Calculated properties

Q: What does r2SCAN give for a substitutionally disordered alloy of Nb1.524Mo0.476C [No. 162]?
A: The enthalpy of mixing is -26.3 meV/atom, the interaction parameter Ω is -0.218 eV per shared site, the density is 8.11 g/cm^3 and the excess volume relative to Vegard's law is -0.3 %.

Task: estimate the r²SCAN+rVV10 result for a (001) slab of Na(H3PO4)(HSO4) [No. 4] (terminated by H over O, O and P, from the bulk band edges).
Answer: ionization potential 7.36 eV